First-principles data

the tetragonal In₃ZnBa (100) surface in I4mm, #107 (film 7.1 angstroms in thickness) was studied in r²SCAN+rVV10, where its surface energy γ equals 0.86 J m⁻².
the tetragonal PdRh₄Ta₅ (101) surface in P4/mmm, #123 (film 5.6 angstroms in thickness) was studied in vdW-DF-C09 (remark: doubtful: it includes the strain energy of another functional's geometry), where its surface energy γ equals 3.19 J m⁻².
the hexagonal Rh₅Cr (101̄0) surface in P6̄2m, #189 (film 16.0 angstroms in thickness) was studied in MACE-MPA-0 (machine-learned potential), where its surface energy γ equals 2.62 J m⁻².
The (100) surface plane of tetragonal AgCl (silver chloride) in P4₂/mnm, #136 (film 3.5 angstroms in thickness) was studied in PBEsol, where its surface energy γ equals 0.10 J m⁻².
Within r²SCAN+rVV10, the tetragonal Ni₂YbP₂ (100) surface in I4/mmm, #139 (film 5.8 angstroms in thickness) is found to have a surface energy γ of 1.83 J m⁻².
Within PBEsol, the monoclinic RaN₂ (010) surface in C2/c, #15 (film 6.7 angstroms in thickness) is found to have a surface energy γ of 0.60 J m⁻².
the monoclinic In₅AsSb₄ (010) surface in Cm, #8 (film 6.8 angstroms in thickness) was studied in r²SCAN+D3(BJ)-ATM (remark: doubtful: it includes the strain energy of another functional's geometry), where its surface energy γ equals 0.57 J m⁻².
Within HSE06, the monoclinic NiV₂Si₂ (001) surface in C2/m, #12 (film 7.6 angstroms in thickness) (remark: doubtful: it includes the strain energy of another functional's geometry) is found to have a surface energy γ of 2.64 J m⁻².
Within HSEsol+SOC, the (100) surface plane of tetragonal HgS (mercury sulfide) in P4₂/mnm, #136 (film 14.3 angstroms in thickness) (remark: doubtful: it includes the strain energy of another functional's geometry) is found to have a surface energy γ of 0.15 J m⁻².
Within PBEsol, the rhombohedral Bi₂SbTe (101̄0) surface in R3̄m, #166 (film 6.6 angstroms in thickness) is found to have a surface energy γ of 0.49 J m⁻².
Within PBEsol, the (110) surface of PdNiIn2 in Fm-3m (6.8 Å film) is found to have a surface energy γ of 1.00 J m⁻².
the rhombohedral Cu₃NiCo (112̄0) surface in R3m, #160 (film 6.2 angstroms in thickness) was studied in HSE06 (remark: doubtful: it includes the strain energy of another functional's geometry), where its surface energy γ equals 1.53 J m⁻².
Within HSE06, the tetragonal CuCa₃N₂O (110) surface in P4/mmm, #123 (film 7.4 angstroms in thickness) (remark: doubtful: it includes the strain energy of another functional's geometry) is found to have a surface energy γ of 0.63 J m⁻².
the tetragonal HgPdCs₂Cl₆ (100) surface in I4/mmm, #139 (film 11.1 angstroms in thickness) was studied in r²SCAN+SOC (remark: doubtful: it includes the strain energy of another functional's geometry), where its surface energy γ equals 0.19 J m⁻².
Within PBEsol, the (11-20) surface of Y2TeS in P63/mmc (6.0 Å film) is found to have a surface energy γ of 1.02 J m⁻².
Within vdW-DF-C09, the tetragonal NiPtW (110) surface in I4mm, #107 (film 3.8 angstroms in thickness) (remark: doubtful: it includes the strain energy of another functional's geometry) is found to have a surface energy γ of 3.19 J m⁻².
the tetragonal CuFe₄Hf₅ (101) surface in P4/mmm, #123 (film 12.1 angstroms in thickness) was studied in MACE-MPA-0 (machine-learned potential), where its surface energy γ equals 2.35 J m⁻².
The (100) surface of Ti4MoBi in C2/m (14.3 Å film) was studied in r2SCAN, where its surface energy γ equals 2.21 J m⁻².
The (0001) surface of TaSn2 in P6422 (9.8 Å film) was studied in PET-MAD-S 1.6 (machine-learned potential), where its surface energy γ equals 1.22 J m⁻².
Within OFR2, the (110) surface of M-YTaO4 in C2/c (9.5 Å film) (remark: doubtful: it includes the strain energy of another functional's geometry) is found to have a surface energy γ of 1.23 J m⁻².
the orthorhombic Zn₅Ni₂La (010) surface in Immm, #71 (film 7.2 angstroms in thickness) was studied in r²SCAN+rVV10, where its surface energy γ equals 1.48 J m⁻².
the cubic InAgAuY (110) surface in F4̄3m, #216 (film 7.3 angstroms in thickness) was studied in PET-OMAD-S (machine-learned potential), where its surface energy γ equals 1.03 J m⁻².
the orthorhombic CrGe₂ (001) surface in Pnma, #62 (film 12.3 angstroms in thickness) was studied in r2SCAN (remark: doubtful: this method may have relaxed the cell to another structure than the given one), where its surface energy γ equals 1.28 J m⁻².
The (100) surface of Rh2InP in Pmmn (5.3 Å film) was studied in LDA (remark: doubtful: it includes the strain energy of another functional's geometry), where its surface energy γ equals 1.80 J m⁻².
the rhombohedral Ga₂In₃P₂Sb₃ (112̄0) surface in R3m, #160 (film 8.6 angstroms in thickness) was studied in r²SCAN+D4, where its surface energy γ equals 0.50 J m⁻².
Within PBEsol, the (100) surface of HfPd4In3 in I4/mmm (9.3 Å film) is found to have a surface energy γ of 1.19 J m⁻².
the orthorhombic Sc₂SiSe (010) surface in Cmcm, #63 (film 10.4 angstroms in thickness) was studied in HSE06 (remark: doubtful: it includes the strain energy of another functional's geometry), where its surface energy γ equals 0.26 J m⁻².
The (100) surface of Rh2Pd in I4/mmm (4.0 Å film) was studied in r2SCAN, where its surface energy γ equals 2.25 J m⁻².
The (100) surface of Pd7Cu5 in C2/m (10.8 Å film) was studied in r²SCAN+SOC (remark: doubtful: it includes the strain energy of another functional's geometry), where its surface energy γ equals 1.79 J m⁻².
Within r2SCAN, the tetragonal GaCo₂Nb₂Sb (110) surface in I4̄2d, #122 (film 8.2 angstroms in thickness) is found to have a surface energy γ of 2.28 J m⁻².
the rhombohedral Pd₄Mo (101̄1) surface in R3̄m, #166 (film 4.7 angstroms in thickness) was studied in HSE03 (remark: doubtful: it includes the strain energy of another functional's geometry), where its surface energy γ equals 1.63 J m⁻².
Within PBEsol, the orthorhombic MoW₂Nb₂Ta (010) surface in Cmmm, #65 (film 11.4 angstroms in thickness) is found to have a surface energy γ of 2.90 J m⁻².